DFT results

Formula, Space group, System, Functional, Remark, Result
BiRuF7, P21/c, -, r²SCAN+rVV10, -, density 5.61 g/cm³; energy above competing phases -9 meV/atom; cohesive energy 3.99 eV/atom
SrI2, No. 61, (110)-oriented surface, r²SCAN, -, surface energy 0.21 J/m2
Fe13Zr2O20, No. 82, -, r²SCAN, -, magnetic moment 0.80 μB/atom
CaFeIn3O4, No. 12, -, r²SCAN, the magnetic order is undecided, largest atomic moment 3.35 μB; magnetisation 0.26 T; size of the spin polarisation at Fermi level 36 %; lead of parallel spins over the best other order 0.0 meV per magnetic atom